Simulation summary

CdSnZn2Te4 (space group C2/m), +3% biaxial strain in the (010) plane
functional: HISS
remark: doubtful: this method may have relaxed the cell to another structure than the given one
D(E) averaged from about 0.2 eV below to about 0.2 eV above EF: 0.075 states/eV per atom
strain energy: 9.380 meV/atom
average in-plane stress (tensile positive): 0.678 GPa

SnPtS2Te2 (space group P2/m), -1.2% uniaxial strain along [100]
functional: DFT-LDA
remark: doubtful: it relaxed to a cell whose proportions differ from the given one's by over 8%
D(E) averaged from about 0.2 eV below to about 0.2 eV above EF: 0.308 states/eV per atom
strain energy: 0.279 meV/atom
uniaxial stress (tension positive): -0.247 GPa

V3MoSi2 (space group Fmm2), on the lattice of Ta3MoSi2
functional: DFT (PBEsol)
D(E) averaged from about 0.2 eV below to about 0.2 eV above EF: 1.212 states/eV per atom
Drude plasma energy ħω_p averaged over directions: 2.988 eV
direction-averaged ρλ: 11.64 10⁻¹⁶ Ω m²

Mo2TiSe6 (space group P3m1), -1% (0001) biaxial strain
functional: GFN1-xTB (tight binding)
remark: doubtful: it relaxed to a cell whose proportions differ from the given one's by over 8%
D(E) averaged from about 0.2 eV below to about 0.2 eV above EF: 0.478 states/eV per atom
strain energy: 1.572 meV/atom
average in-plane stress (tensile positive): -1.465 GPa

SnZn2AuBa (space group I4mm)
functional: LAK
D(E) averaged from about 0.2 eV below to about 0.2 eV above EF: 0.364 states/eV per atom

Tl5CuY (space group P4/mmm), cell parameters taken from YCuIn5
functional: HSEsol
remark: doubtful
D(E) averaged from about 0.2 eV below to about 0.2 eV above EF: 0.393 states/eV per atom

SnNbS2Se2 (space group P-6m2), at 1 GPa
functional: DFT-LDA
D(E) averaged from about 0.2 eV below to about 0.2 eV above EF: 0.566 states/eV per atom

Zr2S (space group P63/mmc), +0.75% uniaxial strain along [0001]
functional: WC
D(E) averaged from about 0.2 eV below to about 0.2 eV above EF: 0.476 states/eV per atom

Pd2InHf (space group P4/mmm), on the lattice of Pd2InAl
functional: r2SCAN meta-GGA
D(E) averaged from about 0.2 eV below to about 0.2 eV above EF: 0.585 states/eV per atom
mean Fermi velocity ⟨vF⟩: 5.279 10⁵ m/s

PdPt3Zn4 (space group P4/mmm), on the lattice of PdAu3Zn4
functional: DFT (PBEsol)
D(E) averaged from about 0.2 eV below to about 0.2 eV above EF: 0.467 states/eV per atom

Bi2In2S (space group R-3m)
functional: DFT (PBEsol)
D(E) averaged from about 0.2 eV below to about 0.2 eV above EF: 0.450 states/eV per atom

TiNb2Si2C5 (space group P3m1)
functional: r2SCAN+D3(BJ)-ATM
D(E) averaged from about 0.2 eV below to about 0.2 eV above EF: 0.357 states/eV per atom